Computed values

crystal  symmetry  system  theory  remark  result
ordered Ti₀.₇₅Hf₀.₂₅  Amm2  -  PBEsol  doubtful: it relaxed to a cell whose proportions differ from the given one's by over 8%  ρλ perpendicular to the c-axis 12.66 10⁻¹⁶ Ω m²; product of resistivity and electron mean free path along the c direction 14.96 10⁻¹⁶ Ω m²
BaRu2GeAs  I4mm  -  PBEsol  -  ρλ perpendicular to the c-axis 27.67 10⁻¹⁶ Ω m²; product of resistivity and electron mean free path along the c direction 12.76 10⁻¹⁶ Ω m²; Poisson's ratio (Voigt–Reuss–Hill average) 0.228; speed of sound (longitudinal, polycrystalline) 4.291 km s⁻¹; transverse elastic wave velocity in the polycrystal 2.546 km s⁻¹; Debye temperature derived from elastic moduli 308.1 K
BaZnAgGe2  I-4m2  -  PBEsol  -  ρλ perpendicular to the c-axis 18.22 10⁻¹⁶ Ω m²; product of resistivity and electron mean free path along the c direction 18.61 10⁻¹⁶ Ω m²; Poisson's ratio (Voigt–Reuss–Hill average) 0.258; speed of sound (longitudinal, polycrystalline) 4.021 km s⁻¹; transverse elastic wave velocity in the polycrystal 2.297 km s⁻¹; Debye temperature derived from elastic moduli 273.1 K
Sr-Pt-Ga compound SrPtGa₃  I4mm  -  PBEsol  -  ρλ perpendicular to the c-axis 10.73 10⁻¹⁶ Ω m²; product of resistivity and electron mean free path along the c direction 17.09 10⁻¹⁶ Ω m²; Poisson's ratio (Voigt–Reuss–Hill average) 0.318; speed of sound (longitudinal, polycrystalline) 3.847 km s⁻¹; transverse elastic wave velocity in the polycrystal 1.986 km s⁻¹; Debye temperature derived from elastic moduli 243.4 K
Ag-Ni-In compound Ag₂Ni₃In  R3̄m  -  PBEsol  -  ρλ perpendicular to the c-axis 10.42 10⁻¹⁶ Ω m²; product of resistivity and electron mean free path along the c direction 12.85 10⁻¹⁶ Ω m²; Poisson's ratio (Voigt–Reuss–Hill average) 0.347; speed of sound (longitudinal, polycrystalline) 4.566 km s⁻¹; transverse elastic wave velocity in the polycrystal 2.207 km s⁻¹; Debye temperature derived from elastic moduli 304.4 K
Hf-Ti-Zn compound HfTi₂Zn  P4/mmm  -  r2SCAN  -  ρλ perpendicular to the c-axis 8.796 10⁻¹⁶ Ω m²; product of resistivity and electron mean free path along the c direction 20.67 10⁻¹⁶ Ω m²
Sr2Ir2GaSi  P4mm  -  PBEsol  -  ρλ perpendicular to the c-axis 21.83 10⁻¹⁶ Ω m²; product of resistivity and electron mean free path along the c direction 18.70 10⁻¹⁶ Ω m²; Poisson's ratio (Voigt–Reuss–Hill average) 0.189; speed of sound (longitudinal, polycrystalline) 3.577 km s⁻¹; transverse elastic wave velocity in the polycrystal 2.215 km s⁻¹; Debye temperature derived from elastic moduli 257.6 K
Pt-Ag compound Pt₂Ag  P3̄m1  -  PBEsol  -  ρλ perpendicular to the c-axis 5.284 10⁻¹⁶ Ω m²; product of resistivity and electron mean free path along the c direction 8.952 10⁻¹⁶ Ω m²
tungsten titanium silicide WTiSi₂  P4mm  on the lattice of WMoSi2  r2SCAN  -  ρλ perpendicular to the c-axis 8.570 10⁻¹⁶ Ω m²; product of resistivity and electron mean free path along the c direction 24.85 10⁻¹⁶ Ω m²
ordered LuW₀.₅Mo₀.₅  P4mm  on the lattice of Sc2WMo  PBEsol  -  ρλ perpendicular to the c-axis 10.63 10⁻¹⁶ Ω m²; product of resistivity and electron mean free path along the c direction 15.23 10⁻¹⁶ Ω m²
Zr-Ga-Al compound ZrGaAl₂  I4/mmm  -  r2SCAN  -  ρλ perpendicular to the c-axis 14.95 10⁻¹⁶ Ω m²; product of resistivity and electron mean free path along the c direction 17.56 10⁻¹⁶ Ω m²
Ca-Pt-Cu compound Ca₂PtCu₃  R3̄m  -  PBEsol  -  ρλ perpendicular to the c-axis 15.77 10⁻¹⁶ Ω m²; product of resistivity and electron mean free path along the c direction 18.39 10⁻¹⁶ Ω m²; Poisson's ratio (Voigt–Reuss–Hill average) 0.340; speed of sound (longitudinal, polycrystalline) 4.263 km s⁻¹; transverse elastic wave velocity in the polycrystal 2.100 km s⁻¹; Debye temperature derived from elastic moduli 274.0 K
Ti-Pt-Ni-Al compound Ti₂PtNiAl₂  P6̄m2  -  PBEsol  -  ρλ perpendicular to the c-axis 20.47 10⁻¹⁶ Ω m²; product of resistivity and electron mean free path along the c direction 4.659 10⁻¹⁶ Ω m²; Poisson's ratio (Voigt–Reuss–Hill average) 0.355; speed of sound (longitudinal, polycrystalline) 5.406 km s⁻¹; transverse elastic wave velocity in the polycrystal 2.563 km s⁻¹; Debye temperature derived from elastic moduli 353.4 K
Hf2InC  R3m  -  r2SCAN  -  ρλ perpendicular to the c-axis 16.13 10⁻¹⁶ Ω m²; product of resistivity and electron mean free path along the c direction 178.2 10⁻¹⁶ Ω m²; energy per atom referenced to the P63/mmc structure 28.68 meV atom⁻¹
Pt₂Si (diplatinum silicide)  I4/mmm  +1% uniaxial strain along [001]  PBEsol  -  ρλ perpendicular to the c-axis 16.82 10⁻¹⁶ Ω m²; product of resistivity and electron mean free path along the c direction 6.280 10⁻¹⁶ Ω m²; E_strain 0.907 meV atom⁻¹; uniaxial normal stress (compression negative) 1.835 GPa
Ta₂SiP  P4mm  -  r2SCAN+D3(BJ)-ATM  -  ρλ perpendicular to the c-axis 10.46 10⁻¹⁶ Ω m²; product of resistivity and electron mean free path along the c direction 29.98 10⁻¹⁶ Ω m²